DFT results

According to r²SCAN, Ca6RhAu2 [P-62m] has a bulk modulus of 42 GPa.
According to r²SCAN shifted to the HSE06 gap, Rb4Nb2Si8O23 [P-1] has an onset of direct absorption at 1 per μm of 5.80 eV, a theoretical onset above band gap of 0.08 eV, an onset of direct absorption at 10 per μm of 6.07 eV, a direct absorption at 589 nm of 0.00 per μm and an efficiency of an ideal solar cell 0.5 μm thick by direct absorption of 0.0 %.
According to r²SCAN, ScPd2Ga [Fm-3m] has a states at the Fermi level per eV per atom of its element (Sc 3d) of 0.59, a states at the Fermi level per eV per atom of its element (Pd 4d) of 0.25, a states at the Fermi level per eV per atom of its element (Ga 4s) of 0.054 and a states at the Fermi level per eV per atom of its element (Ga 4p) of 0.54.
At the r²SCAN+rVV10 level, 2,5-dithiobiurea [C2/c] shows a hole mass (along b) of 3.4 m_e, a hole mass (at 4° from [101]) of 5.3 m_e and a hole mass (at 20° from [10−1]) of 12 m_e.
According to r²SCAN shifted to the HSE06 gap, Pb4MgTiNb2O12 [Pmm2] has a refractive index at long wavelengths of 2.38, an electronic permittivity of 5.66, a refractive index at 589 nm of 2.47, a birefringence at long wavelengths of 0.054, a birefringence at 589 nm of 0.065 and a Abbe number of 21.
At the r²SCAN level, Hf2TiNi2Pd2As4 [Pm] shows a plasma frequency of 0.83 eV, a rms Fermi velocity of 1.78 ×10⁵ m/s, a resistivity times mean free path of 141 ×10⁻¹⁶ Ω m², a lowest plasma frequency of 0.40 eV, a highest plasma frequency of 1.10 eV and a resistivity times mean free path along best axis of 76.6 ×10⁻¹⁶ Ω m².
According to r²SCAN, Ag5SnSe6 [C2/m] has a formation energy of -0.18 eV per atom.
At the r²SCAN+rVV10 level, Sb2I2F11 [C2] shows a nearest neighbours (Sb–F) of 1.87 Å and a nearest neighbours (I–I) of 2.63 Å.
At the r²SCAN+U+rVV10 level, Rb2LiMnCl5 [Cmc21] shows a magnetic moment of 0.00 μB per atom.
According to r²SCAN+U, FrCoAlF6 [Imma] has a mean Bader basin volume (Fr) of 38.5 Å³, a mean Bader basin volume (Co) of 9.1 Å³, a mean Bader basin volume (Al) of 3.0 Å³ and a mean Bader basin volume (F) of 13.7 Å³.
At the r²SCAN+rVV10 level, PuBrCl3 [Cmcm] shows an electron effective mass of 3.60 electron masses.
At the r²SCAN level, SrMg7Ag5 [Imm2] shows a states at the Fermi level per eV per atom of its element (Sr 4d) of 1.09 and a states at the Fermi level per eV per atom of its element (Ag 4d) of 0.037.
At the r²SCAN level, HfRu2Zn [P4/mmm] shows a quadrupole coupling size (Ru) of 2.91 MHz, a highest NQR line (Ru) of 0.872 MHz and a field gradient Vzz (Zn) of 0.02 ×10²¹ V/m².
At the r²SCAN level, YScNiRu [F-43m] shows a formation energy of -0.42 eV per atom.
According to r²SCAN+rVV10, K2Bi8Se13 [C2/m] has an electron effective mass of 0.21 electron masses.
According to r²SCAN, cesium chlorochromate [Pnma] has an electron mass (along a) of 8.2 m_e, an electron mass (along c) of 8.8 m_e and an electron mass (along b) of 19 m_e.
At the r²SCAN+rVV10 level, CsAgHfSe3 [P21/m] shows a volume of 28.1 Å³ per atom.
At the HSE06 level, Pb2HgO2(SO4) [P-1] shows a theoretical least direct gap of 3.93 eV, a theoretical band gap with spin-orbit coupling of 3.69 eV and a theoretical least direct gap with spin-orbit coupling of 3.80 eV.
According to r²SCAN, NaAl11O17 [R3m] has a hole mass (in the ab plane) of 17 m_e and a hole mass (along c) of 24 m_e.
According to r²SCAN+rVV10, TlF5 [Cm] has a formation energy of -1.32 eV per atom.
At the r²SCAN level, Na3Ca2RuO6 [C2/m] shows a Neel temperature of 15 K, a mean field temperature of 22 K, a Curie Weiss temperature of -31 K, a magnon bandwidth of 4.7 meV, a fastest magnon speed of 3.1 km/s and a slowest magnon speed of 0.89 km/s.
According to r²SCAN+rVV10, C12H10Cl2N2 [P-1] has a hole mass (at 12° from the normal to the bc plane) of 2.7 m_e, a hole mass (at 9° from b) of 8.6 m_e and a hole mass (at 5° from the normal to the ab plane) of 23 m_e.
According to r²SCAN, BaCa2Ga2Ge2 [Immm] has a colour CIELAB (L*) of 71, a colour CIELAB (a*) of -1, a colour CIELAB (b*) of -3 and a colour CIELAB (C*) of 3.
According to r²SCAN+rVV10, Ba2Au5Bi3 [Ibam] has a volume of 27.2 Å³ per atom.
At the r²SCAN level, Ca2NiAu [Amm2] shows a reflectance (450 nm) of 54 %, a reflectance (550 nm) of 56 %, a reflectance (633 nm) of 55 % and a reflectance (650 nm) of 55 %.
At the r²SCAN level, Y2Pt3Al4Si [P-4m2] shows a formation energy of -1.04 eV per atom.
According to r²SCAN+U, Ca2Mo3O8 [P63mc] has a bulk over shear modulus of 3.30, a longitudinal sound speed of 6.10 km/s, a transverse sound speed of 2.84 km/s, a mean sound speed of 3.19 km/s, a Debye temperature of 397 K and a minimum lattice thermal conductivity of 1.1 W/(m K).
At the r²SCAN+rVV10 level, HgC2NH2I2 [P-1] shows an energy above hull of 188 meV/atom, a cohesive energy of 3.67 eV/atom, a density of 4.81 g/cm³ and a formation energy with spin-orbit coupling of -0.098 eV/atom.
At the r²SCAN+U level, gillardite (Cu3Ni(OH)6Cl2) shows a volume of 10.4 Å³ per atom.
According to r²SCAN, Cs2Na2B10O17 [C2/c] has a mean Bader basin volume (Cs) of 37.0 Å³, a mean Bader basin volume (Na) of 8.6 Å³, a mean Bader basin volume (B) of 1.4 Å³ and a mean Bader basin volume (O) of 15.7 Å³.
According to HSE06, NpPS4 [I41/acd] has a theoretical least direct gap of 2.98 eV.
According to r²SCAN+U, Pu2O(AsO4)2 [C2221] has a site moments (Pu) of 3.42 μB.